Computed values

With r2SCAN, we obtain for Si: silicon with 1 C and 2 N added, and 1 Si removed, structure 59ce4a a ΔE vs. initial structure of -0.63 eV.
Calculations on SiO2: α-quartz with 1 C, 2 O and 1 H added, and 1 Si removed, in charge state +1, structure f70406 with PBEsol yield a ΔE vs. initial structure of 0.02 eV.
Calculations on BN: monolayer hexagonal BN with 2 C and 1 Si added, and 1 B and 1 N removed, structure b6f639 with PBEsol yield a ΔE vs. initial structure of -3.03 eV.
With PBEsol, we obtain for In2O3: In2O3 with 3 O removed, in charge state +2, structure a1f4a3 a ΔE vs. initial structure of -0.31 eV.
Calculations on Ge: germanium with 1 B, 1 Sn and 2 H added, and 3 Ge removed, in charge state −1, structure beee15 with PBEsol yield a ΔE vs. initial structure of 0.14 eV.
Calculations on HfO2: monoclinic HfO2 with 2 Al added, and 2 Hf and 1 O removed, structure 68575a with r2SCAN yield a ΔE vs. initial structure of -0.83 eV.
With PBEsol, we obtain for Ru: the Ru(0001) surface with 1 C, 1 Ru and 3 H added, structure 17a3e7 a ΔE vs. initial structure of -0.74 eV.
With PBEsol, we obtain for MoS2: monolayer MoS2 with 1 Cl, 1 N and 1 H added, and 1 S removed, structure a8aef5 a ΔE vs. initial structure of -5.61 eV.